Calculated properties

r2SCAN+rVV10 predicts that Sr3SbP [Pnma, #62] has a mean Bader basin volume (Sr) of 23.0 Å³, a mean Bader basin volume (Sb) of 66.8 Å³ and a mean Bader basin volume (P) of 44.7 Å³. r²SCAN predicts that Al2(B3O7)(OH) [Pnma] has a mean Bader basin volume (Al) of 3.4 Å³, a mean Bader basin volume (H) of 2.0 Å³, a mean Bader basin volume (B) of 1.7 Å³ and a mean Bader basin volume (O) of 17.1 Å³. r²SCAN predicts that Ni2Ge3 [Pnma] has a mean Bader basin volume (Ni) of 12.4 Å³ and a mean Bader basin volume (Ge) of 16.1 Å³. r²SCAN predicts that Mg6Pt2Ga [Immm, #71] has a mean Bader basin volume (Mg) of 8.1 Å³, a mean Bader basin volume (Pt) of 43.5 Å³ and a mean Bader basin volume (Ga) of 41.1 Å³.